Computed values

r2SCAN+rVV10 gives a (001) slab of lapieite (CuNiS₃Sb) (thickness t = 12.1 Å) a calculated band-gap energy of 0.55 eV.